According to HSE06+D3, InSiS3 (P-31m, trigonal) has a mean lattice thermal conductivity with one isotope of each element at 300 K by the Boltzmann equation in HSE06 of 5.53 W/(m K). At the r2SCAN+rVV10 level, FeSbSe (P21/c) shows a formation energy of -0.17 eV per atom. According to r²SCAN, Sn3Au8Sr3 (Pnnm, orthorhombic) has a magnetic moment of 0.00 μB per atom. According to r²SCAN, KSi2O3N (P6_322, hexagonal) has a density of 2.71 g/cm³, an energy above competing phases of 14 meV/atom and a cohesive energy of 5.76 eV/atom. At the r²SCAN level, SrPd6P2 (Pa-3) shows a volume of 17.1 Å³ per atom. At the r2SCAN, with independent particles level, InCo3N (Pm-3m, cubic) shows a film's extinction coefficient k at 193 nm of 2.05, a film's refractive index n at 193 nm of 1.28 and a thickness for an optical density of 3 at 193 nm of 54 nm. According to r2SCAN+DMFT at 600 K with a fixed double counting, paramagnetic, with an assumed rate for phonons, Fe3Mn2 (C2/c, monoclinic) has a resistivity at 600 K by DMFT of 99 μΩ cm and a paramagnet's Seebeck coefficient at 600 K by DMFT of -1 μV/K. According to G0W0@r2SCAN, Chevrel-phase Mo6NaSe8 has a narrowing of the bands at the Fermi level by G0W0 from r2SCAN of 1 %, an occupied bandwidth by G0W0 from r2SCAN of 5.69 eV and a quasiparticle weight Z at the Fermi level by G0W0 from r2SCAN of 0.655.